r²SCAN gives a BaCaSiO₄(001) slab [Pnma] a VBM depth below vacuum of 4.76 eV. r2SCAN+U+rVV10 predicts that the (010) surface of Cu(NO3)2 [Fdd2] has a VBM depth below vacuum of 7.77 eV. r²SCAN predicts that the (0001) face of calcium indium telluride Ca₃In₂Te₄ [P3̄m1] has a VBM depth below vacuum of 4.71 eV. r²SCAN gives a VAsO₄(110) slab [Cmcm] a VBM depth below vacuum of 4.83 eV. r2SCAN+rVV10 predicts that the (010) face of rubidium iron selenide RbFeSe₂ [C2/c] has a VBM depth below vacuum of 4.38 eV. r²SCAN gives a CuBe₂P₂N₅(150) slab [C222₁] a VBM depth below vacuum of 4.99 eV. r2SCAN+rVV10 gives the (001) face of strontium magnesium chloride SrMgCl₄ [I4₁/a] a VBM depth below vacuum of 8.03 eV. r²SCAN gives a hafnium germanate(100) slab [I4₁/amd] a VBM depth below vacuum of 7.55 eV. r²SCAN gives an anhydrous magnesium sulfate(001) slab [I4₁/a] a VBM depth below vacuum of 8.14 eV. r²SCAN gives the (120) face of beryllium tin arsenide BeSnAs₂ [Pna2₁] a VBM depth below vacuum of 5.03 eV. r2SCAN+rVV10 predicts that the (11-20) surface of MgWN2 [R3m] has a VBM depth below vacuum of 4.12 eV. r²SCAN gives the (001) surface of LaYI4Br2 [C2] a VBM depth below vacuum of 7.13 eV.